First-principles data

r2SCAN+rVV10 predicts that K2Ta3Ru8In2Sn5 in P-4m2, tetragonal has a shear modulus of 21 GPa and a Young's modulus of 52 GPa. RPBE gives the (001) surface of La18OTe35 in Pm an adsorption energy of N by RPBE of 0.45 eV. r²SCAN predicts that NaLi2In3Rh4F24 in R-3 has a density of 4.82 g/cm³, an energy above competing phases of 19 meV/atom and a cohesive energy of 3.98 eV/atom. r2SCAN+rVV10 predicts that Ca2CdO3 in Immm, orthorhombic has a density of 4.99 g/cm³, an energy above competing phases of -1 meV/atom and a cohesive energy of 5.02 eV/atom. r2SCAN+rVV10 gives NaIn5Se8 in F-43m a volume of 26.8 Å³/atom. r2SCAN+rVV10 predicts that a (001)-oriented Ba2Th2ScSb3S2 surface in I4/mmm, tetragonal has a surface energy of 0.45 J/m2. r2SCAN+rVV10 gives Hg5Cd12SnSe6S12 in Cm, monoclinic a density of 5.78 g/cm³, an energy above competing phases of 53 meV/atom and a cohesive energy of 2.69 eV/atom. r²SCAN gives the (111) surface of TiMo2Au in P42/mmc a surface energy of 2.41 J/m2.